Formula & Space group & System & Theory & Remark & Net moment [μB/atom] \\
\hline
HoTiGe & P4/nmm & (001) surface, 7.6 Å film & PBEsol+SOC & - & 1.00 \\
SmRu2Ge2 & I4/mmm & (100) surface, 4.2 Å film & v2-sregTM & - & 1.21 \\
Fe2Co3NiPd2 & P-1 & - & HSE & - & 1.71 \\
CoCu & R-3m & - & HSE & doubtful: the cells may be in different spin or electronic states, so their differences needn't come from the stated change & 0.93 \\
AgCrP2S6 & P2/c & sheet, 1 layer & DFT-LDA & not the ground state & 0.30 \\
SrCo₂Ga₂ & I4/mmm & (100) face, film 8.3 angstroms in thickness & r²SCAN & - & 0.48 \\
BaSrRu₂O₆ & I4̄2m & - & GGA-PBEsol & - & 0.32 \\
CeC₂ & - & (110) slab, about 10 Å thick, with calcium in place of the outermost cerium & vdW-DF2 & - & 0.09 \\
CrGeO₄ & I4₁md & (100) face, film 9.3 angstroms in thickness & GGA-PBEsol & - & 0.33 \\
HfRhCoGa & F-43m & - & MS0 & - & 0.25 \\
NaLi2CrO4 & I-42m & (100) surface, 7.5 Å film & r²SCAN & - & 0.12 \\
Co2PtNi4 & Imm2 & - & r²SCAN & - & 1.00 \\
FeIrPt₆ & I4/mmm & - & r²SCAN & - & 0.62 \\
MoFe₂Pt₃ & P4/mmm & - & DFT-LDA & - & 1.08 \\
Hf₃ZrFe₄ & P4/mmm & (110) face, film 8.8 angstroms in thickness & r²SCAN & - & 0.45 \\
GdCu2 & Fd-3m & - & PBEsol+SOC & - & 2.43 \\
CrIn₂Se₄ & Imma & - & r²SCAN & - & 0.53 \\
MoBiO₄ & Pnc2 & (010) face, film 8.1 angstroms in thickness & GGA-PBEsol & - & 0.04 \\
CrPt5 & Cmmm & (010) surface, 11.7 Å film & r²SCAN & - & 0.51 \\
Rb₂CrCl₄ & I4/mmm & (001) face, film 7.9 angstroms in thickness & r²SCAN & - & 0.57 \\
Cr₅Al & Cmmm & - & GGA-PBEsol & doubtful & 0.41 \\
MnFe₃PtNi₃ & P4mm & (110) face, film 9.2 angstroms in thickness & HSE & - & 2.07 \\
Y5Rh2O12 & C2/m & - & GGA-PBEsol & - & 0.15 \\
CuFeSb & - & (112̄0) slab, roughly 8 angstroms thick & r²SCAN & - & 0.97 \\
Nb₂CrMn & Fm3̄m & (110) face, film 6.5 angstroms in thickness & MGGAC & - & 0.74 \\
Cs₂LiCrBr₆ & P3̄m1 & (101̄0) face, film 19.3 angstroms in thickness & r²SCAN & - & 0.30 \\
FePt₅ & P6̄2m & - & GGA-PBEsol & - & 0.81 \\
Pt₄NiAl₂Co₃ & Amm2 & - & DFT-LDA & - & 0.52 \\
VCl₃ & P3̄1m & 2D slab, 2 layers thick & GGA-PBEsol & - & 0.50 \\
Co₄Ni & Immm & (010) face, film 3.5 angstroms in thickness & TM & - & 1.62 \\
NbMnCoGa & - & (110) slab, about 10 Å thick, with rhodium in place of the outermost cobalt & r²SCAN & - & 0.81 \\
Ru₃CoAl₄ & - & (100) slab, ~8 Å thick ({110} of the parent cubic lattice), outermost Al replaced by Cu & HSE & doubtful & 0.45 \\